First-principles data

Crystal & System & Method & Remark & Result \\
\hline
amorphous In-Ga-Zn oxide (In:Ga:Zn = 2:1:3) & O atom (bonded to 2 In and 2 Zn; 3.49 Å from the defect) at an O vacancy holding one H (charge -1; as H on metal; the missing O was bonded to 1 In and 3 Zn; nearest metals In at 1.6 Å, Zn at 2.0 Å, Zn at 2.0 Å, Zn at 2.2 Å and Zn at 3.1 Å) & LAK on r²SCAN geometries & such values missed their lab check; a learned potential made the glass; it may ionize in a larger cell; metals trap two of the electrons, and in HSE06 such forms are almost never as stable as charge +1 & quadrupole coupling C_Q of ¹⁷O 3.96 MHz \\
amorphous In-Ga-Zn oxide (In:Ga:Zn = 1:1:2) & O atom (bonded to 2 Ga and 1 Zn at 1.87 to 1.94 Å), defect-free, quenched sample 7 & r²SCAN with semicore states & such values missed their lab check; a learned potential made the glass & quadrupole coupling C_Q of ¹⁷O 5.00 MHz \\
non-crystalline In–Ga–Zn oxide with [In]:[Ga]:[Zn] = 2:3:1 & O atom (bonded to 2 In and 2 Ga at 1.94 to 2.37 Å), no defects, quench #8 & LAK on r²SCAN geometries & such values missed their lab check; a learned potential made the glass & quadrupole coupling C_Q of ¹⁷O 1.69 MHz \\
amorphous InGaO_x (In/Ga = 2/1) & O atom (bonded to 3 In at 2.09 to 2.15 Å), no defects, quench #6 & r²SCAN with semicore states & such values missed their lab check; a learned potential made the glass & quadrupole coupling C_Q of ¹⁷O 4.41 MHz \\
amorphous GaZnO_x (Ga/Zn = 2/1) & O atom (bonded to 2 Ga and 1 Zn at 1.84 to 2.01 Å), no defects, quench #5 & r²SCAN with semicore states & such values missed their lab check; a learned potential made the glass & quadrupole coupling C_Q of ¹⁷O 6.10 MHz \\
non-crystalline In–Ga–Zn oxide with [In]:[Ga]:[Zn] = 1:3:6 & O atom (bonded to 2 In and 2 Zn; 3.58 Å from the defect) at interstitial H (charge -1; as a hydroxyl; nearest metals Ga at 2.3 Å, Zn at 2.3 Å, Zn at 2.6 Å, Zn at 2.7 Å and Zn at 2.8 Å) & r²SCAN & such values missed their lab check; a learned potential made the glass; metals trap two of the electrons, and in HSE06 such forms are almost never as stable as charge +1 & quadrupole coupling C_Q of ¹⁷O -2.15 MHz; field-gradient asymmetry η 0.17 \\
amorphous In-Ga oxide (In:Ga = 1:5) & O atom (bonded to 3 Ga; 2.71 Å from the defect) at interstitial H (charge -1; as H on metal; nearest metals Ga at 1.6 Å, In at 2.1 Å, Ga at 3.0 Å, Ga at 3.0 Å and Ga at 3.3 Å) & HSE06 on r²SCAN geometries & such values missed their lab check; a learned potential made the glass; usually not the lowest form at this charge & quadrupole coupling C_Q of ¹⁷O 5.95 MHz \\
amorphous Ga-Zn oxide (Ga:Zn = 1:5) & O atom (bonded to 5 Zn at 1.96 to 2.37 Å), defect-free, quenched sample 6 & LAK on r²SCAN geometries & such values missed their lab check; a learned potential made the glass & quadrupole coupling C_Q of ¹⁷O -2.55 MHz \\
amorphous In-Zn oxide (In:Zn = 1:5) & O atom (bonded to 4 Zn; 2.98 Å from the defect) (the lower in coupling of 2 such) at interstitial H (charge -1; as a hydroxyl; nearest metals Zn at 2.3 Å, Zn at 2.5 Å, Zn at 2.5 Å, Zn at 2.5 Å and In at 2.8 Å) & r²SCAN & such values missed their lab check; a learned potential made the glass; it may ionize in a larger cell; metals trap two of the electrons, and in HSE06 such forms are almost never as stable as charge +1; includes a lasting rearrangement of the glass & quadrupole coupling C_Q of ¹⁷O -2.87 MHz; field-gradient asymmetry η 0.71 \\
non-crystalline In–Ga–Zn oxide with [In]:[Ga]:[Zn] = 1:3:2 & O atom (bonded to 3 Ga and 1 Zn; 2.65 Å from the defect) at an O vacancy holding two H (charge +2; as one H on metal and a hydroxyl; the missing O was bonded to 1 Ga and 3 Zn; nearest metals Zn at 1.8 Å, Zn at 1.9 Å, Ga at 2.2 Å, Zn at 2.9 Å and Ga at 3.3 Å) & HSE06 on r²SCAN geometries & such values missed their lab check; a learned potential made the glass & quadrupole coupling C_Q of ¹⁷O 2.62 MHz \\
non-crystalline In–Ga–Zn oxide with [In]:[Ga]:[Zn] = 4:2:3 & O atom (bonded to 3 In; 2.53 Å from the defect) at an O vacancy holding two H (charge 0; as two H on metals; the missing O was bonded to 1 In, 1 Ga and 2 Zn; nearest metals Ga at 1.6 Å, Zn at 1.9 Å, In at 2.5 Å, Zn at 2.7 Å and Zn at 3.4 Å) & HSE06 on r²SCAN geometries & such values missed their lab check; a learned potential made the glass; the sign means little, as η is near 1 & quadrupole coupling C_Q of ¹⁷O -4.39 MHz \\
amorphous In-Ga oxide (In:Ga = 3:1) & O atom (bonded to 2 In and 1 Ga at 1.81 to 2.13 Å), defect-free, quenched sample 5 & LAK on r²SCAN geometries & such values missed their lab check; a learned potential made the glass & quadrupole coupling C_Q of ¹⁷O 4.69 MHz \\
Ga$_2$O$_3$ (amorphous) & O atom (bonded to 3 Ga at 1.78 to 2.00 Å), no defects, quench #8 & r²SCAN with semicore states & such values missed their lab check; a learned potential made the glass; the sign means little, as η is near 1 & quadrupole coupling C_Q of ¹⁷O 4.94 MHz \\
amorphous InZnO_x (In/Zn = 1/1) & O atom (bonded to 2 In and 2 Zn at 1.97 to 2.24 Å), no defects, quench #6 & LAK on r²SCAN geometries & such values missed their lab check; a learned potential made the glass & quadrupole coupling C_Q of ¹⁷O 3.03 MHz \\
non-crystalline In–Ga–Zn oxide with [In]:[Ga]:[Zn] = 3:1:1 & O atom (bonded to 2 In and 2 Zn; to 2 In, 1 Ga and 2 Zn without the defect; 2.84 Å from the defect) at an O vacancy holding one H (charge +1; as H on metal; the missing O was bonded to 2 In and 2 Zn; nearest metals Zn at 1.7 Å, Zn at 1.8 Å, In at 2.5 Å, In at 2.7 Å and Zn at 3.6 Å) & LAK on r²SCAN geometries & such values missed their lab check; a learned potential made the glass & quadrupole coupling C_Q of ¹⁷O -1.57 MHz \\
amorphous InGaO_x (In/Ga = 1/2) & O atom (bonded to 2 In and 1 Ga; 3.44 Å from the defect) at an O vacancy (charge 0; the missing O was bonded to 1 In and 2 Ga; nearest metals Ga at 1.5 Å, In at 1.9 Å, Ga at 2.4 Å, In at 3.2 Å and Ga at 3.6 Å) & LAK on r²SCAN geometries & such values missed their lab check; a learned potential made the glass & quadrupole coupling C_Q of ¹⁷O 4.77 MHz \\
amorphous InZnO_x (In/Zn = 5/1) & O atom (bonded to 3 In and 1 Zn; to 4 In without the defect; 3.21 Å from the defect) at interstitial H (charge +1; as a hydroxyl; nearest metals In at 2.7 Å, Zn at 2.7 Å, In at 2.8 Å, In at 2.9 Å and In at 3.2 Å) & HSE06 on r²SCAN geometries & such values missed their lab check; a learned potential made the glass; includes a lasting rearrangement of the glass & quadrupole coupling C_Q of ¹⁷O 3.77 MHz \\
amorphous InGaO_x (In/Ga = 1/1) & O atom (bonded to 3 In and 1 Ga; 3.12 Å from the defect) at interstitial H (charge +1; as a hydroxyl; nearest metals Ga at 2.4 Å, Ga at 2.5 Å, In at 2.6 Å, In at 2.6 Å and In at 2.7 Å) & HSE06 on r²SCAN geometries & such values missed their lab check; a learned potential made the glass & quadrupole coupling C_Q of ¹⁷O -3.37 MHz \\
amorphous InZnO_x (In/Zn = 1/2) & O atom (bonded to 4 Zn; 3.32 Å from the defect) at an O vacancy holding one H (charge -1; as H on metal; the missing O was bonded to 3 Zn; nearest metals Zn at 1.7 Å, Zn at 1.7 Å, Zn at 2.8 Å, Zn at 3.1 Å and In at 3.1 Å) & r²SCAN & such values missed their lab check; a learned potential made the glass; it may ionize in a larger cell; metals trap two of the electrons, and in HSE06 such forms are almost never as stable as charge +1; includes a lasting rearrangement of the glass & quadrupole coupling C_Q of ¹⁷O 2.13 MHz; field-gradient asymmetry η 0.75 \\
amorphous Ga-Zn oxide (Ga:Zn = 5:1) & O atom (bonded to 3 Ga; 3.40 Å from the defect) at an O vacancy (charge 0; the missing O was bonded to 3 Ga; nearest metals Ga at 1.5 Å, Ga at 1.7 Å, Ga at 2.4 Å, Ga at 3.1 Å and Ga at 3.4 Å) & r²SCAN & such values missed their lab check; a learned potential made the glass & quadrupole coupling C_Q of ¹⁷O 5.72 MHz; field-gradient asymmetry η 0.52 \\
amorphous InZnO_x (In/Zn = 2/1) & O atom (neighbours In at 2.10 Å (which has 5 O), In at 2.11 Å (5 O), In at 2.14 Å (5 O); 2.44 Å from the defect) at an O vacancy holding two H (charge 0; as two H on metals; the missing O was bonded to 4 In; nearest metals In at 2.1 Å, In at 2.3 Å, In at 2.4 Å, In at 2.8 Å and Zn at 3.7 Å) & HSE06 on r²SCAN geometries & such values missed their lab check; a learned potential made the glass & quadrupole coupling C_Q of ¹⁷O 5.01 MHz; field-gradient asymmetry η 0.56 \\
amorphous InZnO_x (In/Zn = 1/3) & O atom (bonded to 2 In and 2 Zn; 3.82 Å from the defect) at an O vacancy (charge +2; the missing O was bonded to 1 In and 3 Zn; nearest metals Zn at 2.3 Å, In at 2.3 Å, Zn at 2.6 Å, Zn at 2.7 Å and Zn at 2.7 Å) & LAK on r²SCAN geometries & such values missed their lab check; a learned potential made the glass; the sign means little, as η is near 1 & quadrupole coupling C_Q of ¹⁷O -1.16 MHz \\
non-crystalline In–Ga–Zn oxide with [In]:[Ga]:[Zn] = 10:1:1 & O atom (bonded to 4 In at 2.19 to 2.32 Å), no defects, quench #5 & r²SCAN with semicore states & such values missed their lab check; a learned potential made the glass & quadrupole coupling C_Q of ¹⁷O 2.79 MHz \\
amorphous In-Ga-Zn oxide (In:Ga:Zn = 4:1:1) & O atom (of a hydroxyl; neighbours Ga at 1.91 Å (which has 4 O), In at 2.28 Å (5 O), In at 2.61 Å (6 O); H at 0.970 Å; 0.97 Å from the defect) at interstitial H (charge -1; as a hydroxyl; nearest metals Ga at 2.4 Å, In at 2.7 Å, In at 2.7 Å, In at 2.9 Å and In at 3.1 Å) & LAK on r²SCAN geometries & such values missed their lab check; a learned potential made the glass; metals trap two of the electrons, and in HSE06 such forms are almost never as stable as charge +1; includes a lasting rearrangement of the glass & quadrupole coupling C_Q of ¹⁷O -7.02 MHz; field-gradient asymmetry η 0.69 \\
non-crystalline In–Ga–Zn oxide with [In]:[Ga]:[Zn] = 2:1:2 & O atom (bonded to 3 In and 1 Zn; 3.82 Å from the defect) at an O vacancy (charge 0; the missing O was bonded to 3 In and 1 Zn; nearest metals In at 1.7 Å, Zn at 1.8 Å, In at 2.1 Å, In at 2.6 Å and Zn at 3.5 Å) & HSE06 on r²SCAN geometries & such values missed their lab check; a learned potential made the glass & quadrupole coupling C_Q of ¹⁷O 2.28 MHz \\
amorphous GaZnO_x (Ga/Zn = 1/1) & O atom (bonded to 2 Ga and 1 Zn; 2.78 Å from the defect) at interstitial H (charge +1; as a hydroxyl; nearest metals Ga at 2.4 Å, Zn at 2.4 Å, Ga at 2.7 Å, Ga at 2.7 Å and Zn at 2.9 Å) & HSE06 on r²SCAN geometries & such values missed their lab check; a learned potential made the glass; includes a lasting rearrangement of the glass & quadrupole coupling C_Q of ¹⁷O 6.06 MHz \\
non-crystalline In–Ga–Zn oxide with [In]:[Ga]:[Zn] = 3:2:1 & O atom (bonded to 2 In and 2 Ga; 3.29 Å from the defect) at interstitial H (charge -1; as H on metal; nearest metals In at 1.8 Å, In at 2.2 Å, Ga at 3.0 Å, Zn at 3.6 Å and In at 3.7 Å) & LAK on r²SCAN geometries & such values missed their lab check; a learned potential made the glass; usually not the lowest form at this charge; includes a lasting rearrangement of the glass & quadrupole coupling C_Q of ¹⁷O 3.12 MHz \\
amorphous GaZnO_x (Ga/Zn = 1/2) & O atom (bonded to 1 Ga and 2 Zn; 3.88 Å from the defect) at interstitial H (charge -1; as a hydroxyl; nearest metals Zn at 2.4 Å, Zn at 2.4 Å, Ga at 2.5 Å, Zn at 2.9 Å and Zn at 3.1 Å) & HSE06 on r²SCAN geometries & such values missed their lab check; a learned potential made the glass; metals trap two of the electrons, and in HSE06 such forms are almost never as stable as charge +1; includes a lasting rearrangement of the glass & quadrupole coupling C_Q of ¹⁷O 4.29 MHz \\
non-crystalline In–Ga–Zn oxide with [In]:[Ga]:[Zn] = 1:4:1 & O atom (bonded to 2 In and 2 Ga; 2.70 Å from the defect) at an O vacancy holding one H (charge -1; as H on metal; the missing O was bonded to 1 In and 3 Ga; nearest metals Ga at 1.8 Å, Ga at 2.0 Å, In at 2.5 Å, Ga at 2.5 Å and Ga at 3.1 Å) & HSE06 on r²SCAN geometries & such values missed their lab check; a learned potential made the glass; metals trap two of the electrons, and in HSE06 such forms are almost never as stable as charge +1 & quadrupole coupling C_Q of ¹⁷O -3.14 MHz \\
non-crystalline In–Ga–Zn oxide with [In]:[Ga]:[Zn] = 5:1:6 & O atom (of a hydroxyl; neighbours Zn at 1.96 Å (which has 4 O), Ga at 2.15 Å (5 O), In at 2.31 Å (5 O); H at 0.991 Å; 0.99 Å from the defect) at interstitial H (charge -1; as a hydroxyl; nearest metals Ga at 2.4 Å, In at 2.5 Å, Ga at 2.5 Å, Zn at 2.6 Å and Zn at 2.6 Å) & LAK on r²SCAN geometries & such values missed their lab check; a learned potential made the glass; it may ionize in a larger cell; metals trap two of the electrons, and in HSE06 such forms are almost never as stable as charge +1; includes a lasting rearrangement of the glass & quadrupole coupling C_Q of ¹⁷O -5.40 MHz; field-gradient asymmetry η 0.49 \\